Simulation summary

- gas-phase reaction Sc(SiMe3)3 → Sc(SiMe3)2 + SiMe3: a collision-limit estimate on PBE0-D3(BJ) (remark: not checked against measurements) log10 of an upper bound on the high-pressure rate constant in s⁻¹ (200 °C) -3.0, log10 of an upper bound on the high-pressure rate constant in s⁻¹ (300 °C) 1.0, log10 of an upper bound on the high-pressure rate constant in s⁻¹ (400 °C) 3.8
- Ru(hfac)2 adsorbed on Ru(0001), hfac: hexafluoroacetylacetonate: rev-vdW-DF2 longest C-F bond length within the adsorbate 1.38 Å